First-principles data

Formula, Symmetry, Method, Result
YScGa4, F-43m, r2SCAN meta-GGA, mean Bader basin volume (Y) 16.5 Å³; mean Bader basin volume (Sc) 13.3 Å³; mean Bader basin volume (Ga) 20.1 Å³
Ni6PtCu5, Immm, r2SCAN meta-GGA, mean Bader basin volume (Ni) 10.9 Å³; mean Bader basin volume (Pt) 16.5 Å³; mean Bader basin volume (Cu) 10.7 Å³
K2TlNpS4, P2/m, r2SCAN+rVV10, mean Bader basin volume (K) 21.6 Å³; mean Bader basin volume (Tl) 27.9 Å³; mean Bader basin volume (Np) 19.1 Å³; mean Bader basin volume (S) 32.2 Å³
AgIn6Sn, P-1, r2SCAN meta-GGA, mean Bader basin volume (Ag) 22.9 Å³; mean Bader basin volume (In) 27.7 Å³; mean Bader basin volume (Sn) 29.9 Å³
Ag2BeCl4, I-42m, r2SCAN+rVV10, mean Bader basin volume (Ag) 19.4 Å³; mean Bader basin volume (Be) 1.8 Å³; mean Bader basin volume (Cl) 26.0 Å³
ordered K0.8Na0.2F, R-3m, r2SCAN meta-GGA, mean Bader basin volume (K) 19.0 Å³; mean Bader basin volume (Na) 9.0 Å³; mean Bader basin volume (F) 17.7 Å³
La3ScO6, Cmc21, r2SCAN meta-GGA, mean Bader basin volume (La) 18.9 Å³; mean Bader basin volume (Sc) 10.4 Å³; mean Bader basin volume (O) 16.0 Å³
cubic perovskite AgNiF3, -, r2SCAN+U, mean Bader basin volume (Ag) 18.6 Å³; mean Bader basin volume (Ni) 8.1 Å³; mean Bader basin volume (F) 11.6 Å³
MnMoSe4, P-6m2, r2SCAN+rVV10, mean Bader basin volume (Mn) 10.3 Å³; mean Bader basin volume (Mo) 14.1 Å³; mean Bader basin volume (Se) 25.0 Å³
LaAu(CO3)2, C2/c, r2SCAN meta-GGA, mean Bader basin volume (La) 18.9 Å³; mean Bader basin volume (Au) 28.5 Å³; mean Bader basin volume (C) 3.0 Å³; mean Bader basin volume (O) 15.2 Å³
ScNi4Ga, F-43m, r2SCAN meta-GGA, mean Bader basin volume (Sc) 10.0 Å³; mean Bader basin volume (Ni) 12.7 Å³; mean Bader basin volume (Ga) 14.6 Å³
Ta2Co2RuIrZn2, P-4m2, r2SCAN meta-GGA, mean Bader basin volume (Ta) 13.0 Å³; mean Bader basin volume (Co) 12.6 Å³; mean Bader basin volume (Ru) 17.7 Å³; mean Bader basin volume (Ir) 20.1 Å³; mean Bader basin volume (Zn) 11.1 Å³
Sc7Sb, Fm-3m, r2SCAN meta-GGA, mean Bader basin volume (Sc) 19.8 Å³; mean Bader basin volume (Sb) 41.5 Å³
La2GeO4Se, Pbcm, r2SCAN meta-GGA, mean Bader basin volume (La) 19.0 Å³; mean Bader basin volume (Ge) 7.7 Å³; mean Bader basin volume (O) 13.8 Å³; mean Bader basin volume (Se) 34.4 Å³
CoIr, R-3m, r2SCAN meta-GGA, mean Bader basin volume (Co) 10.2 Å³; mean Bader basin volume (Ir) 15.4 Å³
Cu3GeO2(PO4)2, P21/m, r2SCAN meta-GGA, mean Bader basin volume (Cu) 10.2 Å³; mean Bader basin volume (Ge) 7.6 Å³; mean Bader basin volume (P) 2.7 Å³; mean Bader basin volume (O) 13.6 Å³
ordered Ta2.5Nb0.5Ru2, C2/m, r2SCAN meta-GGA, mean Bader basin volume (Ta) 14.6 Å³; mean Bader basin volume (Nb) 13.8 Å³; mean Bader basin volume (Ru) 18.5 Å³
C10H14O4, C2, r2SCAN+rVV10, mean Bader basin volume (C) 7.2 Å³; mean Bader basin volume (H) 6.3 Å³; mean Bader basin volume (O) 13.8 Å³
Ca5Si2P, I4/mcm, r2SCAN meta-GGA, mean Bader basin volume (Ca) 16.0 Å³; mean Bader basin volume (Si) 37.0 Å³; mean Bader basin volume (P) 45.0 Å³
A15 Ta3Sb, -, r2SCAN meta-GGA, mean Bader basin volume (Ta) 17.0 Å³; mean Bader basin volume (Sb) 22.2 Å³
Gd7LuO12, I212121, r2SCAN meta-GGA, mean Bader basin volume (Gd) 15.3 Å³; mean Bader basin volume (Lu) 12.7 Å³; mean Bader basin volume (O) 15.9 Å³
Ti3CrB4, Pmmm, r2SCAN meta-GGA, mean Bader basin volume (Ti) 9.0 Å³; mean Bader basin volume (Cr) 15.5 Å³; mean Bader basin volume (B) 9.5 Å³
Ni5Zn3, Cmmm, r2SCAN meta-GGA, mean Bader basin volume (Ni) 11.5 Å³; mean Bader basin volume (Zn) 10.9 Å³
Ti3S4, C2/m, r2SCAN meta-GGA, mean Bader basin volume (Ti) 9.6 Å³; mean Bader basin volume (S) 22.9 Å³
Pd4Pt5Ge4, I4/m, r2SCAN meta-GGA, mean Bader basin volume (Pd) 15.4 Å³; mean Bader basin volume (Pt) 17.6 Å³; mean Bader basin volume (Ge) 11.8 Å³
Na2NiSeS, Cmc21, r2SCAN meta-GGA, mean Bader basin volume (Na) 9.7 Å³; mean Bader basin volume (Ni) 16.1 Å³; mean Bader basin volume (Se) 33.5 Å³; mean Bader basin volume (S) 30.3 Å³
BaPd2Zn2, Fddd, r2SCAN meta-GGA, mean Bader basin volume (Ba) 27.3 Å³; mean Bader basin volume (Pd) 24.1 Å³; mean Bader basin volume (Zn) 18.2 Å³
NH4K5Zn4Sn5S17, I-4m2, r2SCAN+rVV10, mean Bader basin volume (K) 21.5 Å³; mean Bader basin volume (Zn) 13.1 Å³; mean Bader basin volume (Sn) 17.8 Å³; mean Bader basin volume (N) 17.1 Å³; mean Bader basin volume (H) 4.0 Å³; mean Bader basin volume (S) 34.0 Å³
RhIrGa2, P4/mmm, r2SCAN meta-GGA, mean Bader basin volume (Rh) 16.0 Å³; mean Bader basin volume (Ir) 18.3 Å³; mean Bader basin volume (Ga) 10.3 Å³
W3MoAl, C2/m, r2SCAN meta-GGA, mean Bader basin volume (W) 17.8 Å³; mean Bader basin volume (Mo) 16.1 Å³; mean Bader basin volume (Al) 8.4 Å³
Zr5S4, I4/m, r2SCAN meta-GGA, mean Bader basin volume (Zr) 15.9 Å³; mean Bader basin volume (S) 26.1 Å³
Hg2CdSe2S, Cmc2_1, r2SCAN+rVV10, mean Bader basin volume (Hg) 26.6 Å³; mean Bader basin volume (Cd) 21.6 Å³; mean Bader basin volume (Se) 31.4 Å³; mean Bader basin volume (S) 28.2 Å³